DFT results

antipolar o-Hf$_{0.5}$Zr$_{0.5}$O$_2$ (100) film (Pbca, freestanding, 8 cation layers thick), bare slab with cations ordered in alternating Hf and Zr planes, Miller indices for a 10.0 × 5.2 × 5.1 Å cell by r2SCAN+rVV10 (remark: not checked against measurements) -> surface stress component parallel to the 5.06 Å lattice vector (positive = tensile) -2.35 N/m, tension-positive surface stress at right angles to the cell's 5.06 Å side 0.77 N/m, absolute in-plane shear surface stress parallel to the 5.06 Å cell edge 0.11 N/m